| Formula | Space group | System | Theory | Result |
|---|---|---|---|---|
| Pb<sub>2</sub>Ti<sub>3</sub>O<sub>8</sub> | C2/m | +0.5% biaxial strain in the (010) plane | SevenNet-l3i5 (machine-learned potential) | mean atomic volume 14 Å³ per atom |
| W<sub>2</sub>IrCu | Fmmm | - | HISS | theoretical bandgap 0.0 eV |
| ScHBrI | P6<sub>3</sub>mc | - | DD-PBE0 | theoretical minimum direct band gap 3.701 eV |
| GaAlS2Se | Cm | +0.5% biaxial strain in the (100) plane | r²SCAN | E(ε) − E(0) 0.324 meV per atom; ⟨σ<sub>∥</sub>⟩ (tension positive) 0.451 GPa |
| MgBeZn<sub>2</sub>S<sub>4</sub> | P3m1 | - | r²SCAN | lowest optical-branch frequency at the BZ center (negative for an imaginary mode) 59.00 cm-1; ⟨ε<sub>∞</sub>⟩ 4.831; polarization-averaged long-wavelength refractive index 2.198; signed birefringence (n<sub>ε</sub> − n<sub>ω</sub>) 0.014 |
| ordered MgAs<sub>0.5</sub>P<sub>3.5</sub> | P1 | -1% biaxial strain in the (001) plane | GGA-PBEsol | mean atomic volume 20 Å³ per atom |
| CuRh3 | I4/mmm | - | r2SCAN+rVV10 | formation enthalpy 0.0 eV/atom |
| CsRbLi<sub>2</sub>TiSe<sub>4</sub> | P2 | - | PET-OMAD-S+D3(BJ) (machine-learned potential) | incompressibility 23 GPa |